Computed values

Compound; Symmetry; Case; Theory; Remark; Result
NaCd2InS4 (100) surface; I-42m; thickness t = 6.0 Å; DFT-HSE06; -; theoretical smallest valence-to-conduction band gap at the same k-point 2.506 eV
B11 TiAg (101) surface; -; thickness t = 8.1 Å; MACE-MPA-0 (machine-learned potential); -; surface energy per unit area 1.46 J/m^2
Sc2Ni3Si; P63/mmc; -; DFT-PBEsol; -; lowest zone-centre optic mode frequency (negative when imaginary) 114.6 cm⁻¹
MgZn2Hg2S3Se2; C2; -; revPBE0; doubtful: it includes the strain energy of another functional's geometry; enthalpy of mixing ΔH_mix from the I-4m2 end members MgZn4S3Se2 and MgHg4S3Se2 4.047 meV atom⁻¹
PbSnS2; R-3m; substitutional copper on the tin site, sublattice concentration 1/8; DFT (LDA); -; theoretical electronic gap between occupied and empty levels 0.000 eV
distorted perovskite CaHfS3; -; -; GW (G0W0@r²SCAN); -; theoretical smallest valence-to-conduction band gap at the same k-point 2.524 eV
beta-HgS; F-43m; Ir substituting for Hg, 1 in 16; DFT-r2SCAN; doubtful: the moment doesn't fit the electron count, so bands are partly filled on this k-mesh; "cell spin magnetic moment 2.037 μB; largest local spin magnetic moment μ_spin 0.979 μB"
Tl2HfSe3 (010) surface; P2_1/m; thickness t = 7.9 Å; DFT (LDA); -; electron affinity 3.66 eV